DFT results

With r²SCAN, we obtain for Pd2InSn [Pmmn] a formation energy of -0.49 eV per atom.

Calculations on CsKPbO3 [C2/c] with r²SCAN yield a calculated band gap of 1.82 eV.